| Compound | Method | Remark | Result |
|---|---|---|---|
| Fm-3m NdSe(100)/Fm-3m TiN(100) | r2SCAN+rVV10 | - | work of separation 1.25 J/m²; shortest distance across 2.56 Å; contact potential -0.185 eV |
| Pm-3m PrMg(100) on Pmn21 Cu2MgSiS4(010) | r2SCAN+rVV10 | this method failed a lab check: work of separation | work of separation 1.69 J/m² |
| Fm-3m ThO2(111) on F-43m AlP(111)B, fit 3 | r2SCAN+rVV10 | - | work of separation 1.31 J/m²; shortest distance across 1.72 Å; interface dipole -0.470 eV |
| P63/mmc La(0001)/P4/mmm MnPd(110) | r2SCAN+rVV10 | - | work of separation 2.41 J/m²; shortest distance across 2.84 Å; contact potential -0.833 eV |